Simulation summary

Within DFT (r2SCAN), Ge1 Mg1 O6 Y2 (Pmc2_1) is found to have a bulk modulus of 146 GPa.
Within DFT (r2SCAN), CoPdPt (R-3m) is found to have a bulk modulus of 218 GPa.
ordered AcAs0.2P0.8 (P6_3/mmc) was studied in r2SCAN+rVV10, where its bulk modulus equals 69 GPa.
C1 Hf1 N4 Sc3 Zr1 (P6_3mc) was studied in DFT (r2SCAN), where its bulk modulus equals 222 GPa.
Bi1 Ca2 O6 Sb1 (P2_1/c) was studied in DFT (r2SCAN), where its bulk modulus equals 137 GPa.
kusachiite (Bi2CuO4) was studied in r2SCAN+U, where its bulk modulus equals 61 GPa.
Within DFT (r2SCAN), Ge1 Mg1 Si2 Y4 (I4/mcm) is found to have a bulk modulus of 75 GPa.
Mo1 P4 Si2 (R3m) was studied in DFT (r2SCAN), where its bulk modulus equals 41 GPa.
Within DFT (r2SCAN), Nb6 P3 Rb2 S6 (P-62m) is found to have a bulk modulus of 82 GPa.
Within DFT (r2SCAN), Mn3Sb (P63/mmc) is found to have a bulk modulus of 65 GPa.
Within DFT (r2SCAN), Pd3 Re2 (R-3m) is found to have a bulk modulus of 268 GPa.
Within r2SCAN+rVV10, Cl2 Dy1 La1 O2 (P4mm) is found to have a bulk modulus of 86 GPa.
Be3 K4 O5 (C2/c) was studied in DFT (r2SCAN), where its bulk modulus equals 52 GPa.
Fe6 Hf1 Si6 (Immm) was studied in DFT (r2SCAN), where its bulk modulus equals 164 GPa.
Within r2SCAN+U, RuTa2O6 (P42/mnm) is found to have a bulk modulus of 229 GPa.
Within DFT (r2SCAN), Ge2 O5 Zn1 (P2_1/c) is found to have a bulk modulus of 108 GPa.